First-principles data

1. one H atom on free-standing monolayer 1H-WSe2 with one Se vacancy in the upper face, where it lands from above: r2SCAN+rVV10 height above the mid-plane of the sheet 0.97 Å, Bader effective charge of H -0.41 e, magnetic moment of H inside the projector-augmented-wave sphere 0.00 μB, minimum H(guest)–W(sheet) distance 1.91 Å, max. atomic displacement (sheet) 0.16 Å, M_tot (spin) 1 μB
2. Re adatom on a free-standing 1H-NbS₂ monolayer containing a single top-layer S vacancy, at the highest point of the minimum-energy path through the sheet: rev-vdW-DF2 height relative to the layer mid-plane (negative below) -0.77 Å, QB(Re) 0.54 e, Hirshfeld magnetic moment of Re 0.45 μB, total spin moment of the cell 0.74 μB, shortest Re-S distance 2.33 Å, shortest Re-Nb distance 2.68 Å
3. V adatom on free-standing 1T-phase PtSe₂ monolayer with a single Pt monovacancy, relaxed adsorption geometry, approach from above: r2SCAN+rVV10 (remark: this method missed its lab check) height relative to the layer mid-plane (negative below) 2.72 Å